{"compound": "the reaction CH3F* → CH3* + F* on W(110)", "method": "harmonic transition-state theory on RPBE//rev-vdW-DF2", "log10 k_fwd (s⁻¹) at 200 °C": 5.0, "log10 k_fwd (s⁻¹) at 300 °C": 6.4, "log10 k_fwd (s⁻¹) at 400 °C": 7.5, "log10 of the reverse rate constant in s⁻¹ at 300 °C, per site at unit coverages": -9.6, "log10 of the reaction probability per incident gas molecule at 300 °C": -9.6}
{"compound": "the reaction CH3C(C)NCCH* → CH3C(C)NC* + CH* on Co/Si-terminated CoSi(100)", "method": "harmonic transition-state theory on optB88-vdW//rev-vdW-DF2", "remark": "the same calculation in rev-vdW-DF2 missed its lab check on barriers", "log10 k_fwd (s⁻¹) at 200 °C": 0.0, "log10 k_fwd (s⁻¹) at 300 °C": 2.4, "log10 k_fwd (s⁻¹) at 400 °C": 4.0, "log10 of the reverse rate constant in s⁻¹ at 300 °C, per site at unit coverages": 3.5}
{"compound": "bond scission of adsorbed CH3C(CH2)CHC(CH2)CH2 that gives CH3C(CH)CHC(CH2)CH2* and H* on ruthenium (10-15)", "method": "harmonic transition-state theory on r2SCAN+rVV10//rev-vdW-DF2", "remark": "the same calculation in rev-vdW-DF2 missed its lab check on barriers", "log10 k_fwd (s⁻¹) at 200 °C": 6.1, "log10 k_fwd (s⁻¹) at 300 °C": 7.4, "log10 k_fwd (s⁻¹) at 400 °C": 8.3, "log10 of the reverse rate constant in s⁻¹ at 300 °C, per site at unit coverages": 8.3}
{"compound": "elementary step Al(C2H5)2* → Al(C2H5)* + C2H5* on θ-CuAl2(001) with Al termination", "method": "harmonic transition-state theory on r2SCAN+rVV10//rev-vdW-DF2", "remark": "the same calculation in rev-vdW-DF2 missed its lab check on barriers", "log10 k_fwd (s⁻¹) at 200 °C": 10.9, "log10 k_fwd (s⁻¹) at 300 °C": 11.2, "log10 k_fwd (s⁻¹) at 400 °C": 11.4, "log10 of the reverse rate constant in s⁻¹ at 300 °C, per site at unit coverages": 9.5}